{"formula": "Ga3InS4", "case": "two-dimensional crystal", "xc": "RPBE", "remark": "doubtful", "ionization energy [eV]": 6.30}
{"formula": "stishovite (SiO2)", "case": "(110) facet, 12.0-Å-thick slab", "xc": "PW91", "ionization energy [eV]": 8.05, "observed": "SiO2 (amorphous): ionisation energy 9.4 eV"}